DFT results

| Crystal | System | Functional | Remark | Result |
|---|---|---|---|---|
| AlN(0001) slab with three F adatoms per four first-layer Al atoms | surface Al atom (bonded to 3 N and F; 1.8 Å below the adsorbate-free surface's top heavy atom) beside intact adsorbed HNMe2, areal coverage of 1.00 per square nanometer | HSE06 ΔSCF on r2SCAN+rVV10 geometries | its lab check passed, but had no case like this; the slab has an unscreened polarization field; the slab's own field lowers the top's lines by roughly 0.55 eV against the substrate's; a bond of the surface opens | ΔE$_{B}$(Al 2p3/2) relative to the substrate line 0.85 eV |
| Al$_{2}$O$_{3}$(0001) (α phase, clean surface) | surface Al atom (bonded to 3 O, and to N of the adsorbate; 0.3 Å above the adsorbate-free surface's top heavy atom) beside intact adsorbed HNEtMe, areal coverage of 0.73 per square nanometer | r2SCAN ΔSCF on r2SCAN+rVV10 geometries | - | ΔE$_{B}$(Al 2p3/2) relative to the substrate line -0.49 eV; Al 2p3/2 initial-state shift vs. the substrate line -0.82 eV; final-state contribution to the Al 2p3/2 core-level shift relative to the substrate peak 0.33 eV |
| HfO$_{2}$ (amorphous, 6.7 surface F per nm²) | Al atom (bonded to 2 C and Cl, and to O of the surface) of intact adsorbed AlMe2Cl, areal coverage of 0.84 per square nanometer | r2SCAN ΔSCF on r2SCAN+rVV10 geometries | not checked against measurements; one small patch, and a learned potential made the glass; the surface is metastable, as it has a lower form | ΔE$_{B}$(Al 2p3/2) relative to gaseous Me2AlCl (reference Al bound to 2 C and Cl) -1.62 eV; initial-state term of the Al 2p3/2 core-level shift versus Al with 2 C and Cl neighbours in AlMe2Cl vapour -0.28 eV; ΔBE_final(Al 2p3/2) vs. gas-phase AlMe2Cl, Al with 2 C and Cl neighbours -1.34 eV |
| (101) facet of SiO$_{2}$ in the α-cristobalite phase capped with 4.9 Cl per nm² | Al atom (in CH3AlCl; bonded to C and Cl, and to 2 Cl of the surface) of reacted AlMe2Cl (split into CH3AlCl2 (with Cl from the slab, on Cl) and CH3 (on Si)), areal coverage of 0.61 per square nanometer | r2SCAN ΔSCF on r2SCAN+rVV10 geometries | not checked against measurements; other products may be lower | ΔE$_{B}$(Al 2p3/2) relative to gaseous Me2AlCl (reference Al bound to 2 C and Cl) -0.20 eV; initial-state term of the Al 2p3/2 core-level shift versus Al with 2 C and Cl neighbours in AlMe2Cl vapour 0.71 eV; ΔBE_final(Al 2p3/2) vs. gas-phase AlMe2Cl, Al with 2 C and Cl neighbours -0.91 eV |
| pristine TiN (100) facet | Al atom (bonded to C and 2 Cl, and to N of the surface) of intact adsorbed AlMeCl2, areal coverage of 0.86 per square nanometer | PBEsol ΔSCF on r2SCAN+rVV10 geometries | not checked against measurements | core-level Al 2p3/2 binding-energy shift (relative to Al bonded to C and 2 Cl in gaseous AlMeCl2, after adding the adsorbate-free surface's work function) -4.03 eV |
| clean W(110) surface | Al atom (bonded to O and 2 C, and to 2 W of the surface) of intact adsorbed AlMe2(OiPr), areal coverage of 0.88 per square nanometer | RPBE ΔSCF on r2SCAN+rVV10 geometries | not checked against measurements; at best metastable, as a reacted form is lower | core-level Al 2p3/2 binding-energy shift (relative to Al bonded to O and 2 C in gaseous AlMe2(OiPr), after adding the adsorbate-free surface's work function) -1.91 eV |
| bare (-111) surface of monoclinic ZrO$_{2}$ | Al atom (bonded to 3 Cl, and to O of the surface) of intact adsorbed AlCl3, areal coverage of 0.75 per square nanometer | r2SCAN ΔSCF on r2SCAN+rVV10 geometries | not checked against measurements; at best metastable, as a reacted form is lower | Al 2p3/2 core-level shift with respect to Al bound to 3 Cl atoms in gaseous AlCl$_{3}$ -2.91 eV; initial-state contribution to the Al 2p3/2 core-level shift relative to Al bonded to 3 Cl in gas-phase AlCl$_{3}$ -1.59 eV; screening term in ΔE$_{B}$(Al 2p3/2) relative to Al bound to 3 Cl in AlCl$_{3}$(g) -1.32 eV |
| hydroxylated anatase TiO2(001), with 4.7 terminal OH per nm² | Al atom (in C2H6Al; bonded to 2 C, and to 2 O of the surface) of the adsorbed product of the step O-H* + AlMe3 → O-AlMe2* + CH4, coverage 0.78 per nm² | PBEsol ΔSCF on r2SCAN+rVV10 geometries | not checked against measurements; the real surface's full reconstruction is left out; the product may have lower forms | E$_{B}$(Al 2p3/2) − E$_{B}$(Al 2p3/2, Al bonded to 3 C in gaseous AlMe3) -1.30 eV |
| clean Co(0001) surface | Al atom (bonded to 3 Cl, and to Co of the surface) of intact adsorbed AlCl3, areal coverage of 1.19 per square nanometer | PBEsol ΔSCF on r2SCAN+rVV10 geometries | not checked against measurements; at best metastable, as a reacted form is lower | Al 2p3/2 BE shift from Al with 3 bonded Cl neighbors in AlCl$_{3}$ vapor (WF of the adsorbate-free surface added) -3.60 eV |